DFT results

Calculations on AlTlCs2H6 (space group C2/m) (nonmagnetic calculation) with DFT (r2SCAN) yield a formation energy of -0.21 eV/atom.
Calculations on ScLuAs (space group P4/nmm) with DFT-PBE yield a largest atomic moment of 0.20 μB, a magnetisation of 0.05 T, a size of the spin polarisation at Fermi level of 11 % and a lead of parallel spins over the best other order of 1 meV per magnetic atom.
With DFT (r2SCAN), we obtain for IrMgLi4O6 (space group C2) a volume of 8.9 Å³/atom.
Calculations on GaTb3Ca2Si2 (space group Cmcm) with DFT (r2SCAN) (remark: 4f moments left out) yield a magnetic moment of 0.00 μB/atom.